At the LAK level, tetragonal InAl₄As₄Sb (I4̄m2, no. 119) (under biaxial strain of +2.4% in the (001) plane) shows a harmonic average of the effective mass of holes over crystal directions of 0.245 mₑ.